Computed values

Formula; Functional; Remark; Specific resistance (resistance × area) [fΩ m²]; Electron reflection coefficient R (mean) [%]; Landauer–Büttiker conductance per unit area [×10¹⁵ S/m²]
asymmetric 52.2° grain boundary (3 -4 0)/(2 -11 10) (Σ75) in fcc Cu; LAK + Landauer transport; "the same calculation in r2SCAN missed its lab check; may depend on the cell's size; a form of nearly equal energy has another resistance"; 0.202; 19.1; 0.9441